Computed values

When Mg/Hf co-doped rocksalt Al0.67Sc0.33N with 4.17% Mg and 4.17% Hf on the cation sites (fully relaxed Al28Sc16Hf2Mg2N48 supercell, one special quasi-random structure) is calculated with DFT-r2SCAN (remark: the same calculation in r2SCAN+rVV10 missed its lab check), the relative energy with respect to the wurtzite phase is 109.9 meV per formula unit.

We ran DFT-HSE06 on a Si interstitial in ordered Mg0.25Zn0.75Se (P-43m) (alloy with an ordered atomic arrangement) (remark: a lower state may be missing; the guest may have taken a host atom's site; this method missed its lab check) and found that its highest stable charge state is 4 e.

We ran HISS on a vacancy of O next to interstitial H in monoclinic HfO2 (P21/c) (on the O site with 3 Hf neighbours at a mean 2.08 Å, net spin 1 μB at charge +2 and 0 μB at charge +1, in a metastable form at charge +1) (remark: one charge is never the lowest (negative U); the pair isn't bound at some charges; such values missed their lab check) and found that its reorganisation energy λ for q = +2, starting at the q = +1 equilibrium geometry is 1.14 eV, its mean number of phonons emitted (Huang–Rhys factor) on relaxing in charge state +2 from the charge +1 geometry is 37, its effective mode energy in charge state +2, one-dimensional +2/+1 configuration coordinate is 25 meV, its reorganisation energy λ for q = +1, starting at the q = +2 equilibrium geometry is 1.07 eV, its mean number of phonons emitted (Huang–Rhys factor) on relaxing in charge state +1 from the charge +2 geometry is 36 and its effective mode energy in charge state +1, one-dimensional +2/+1 configuration coordinate is 24 meV.

When an excess Rh atom in non-crystalline CaMgSi2O6 (mean over the most stable site of each cell) is calculated with PBEsol on r²SCAN geometries (remark: not checked against measurements; a learned potential made the glass), the (+3/+2) charge transition level above the VBM is 1.42 eV and the acceptor ionization energy (0/−1) is 2.29 eV.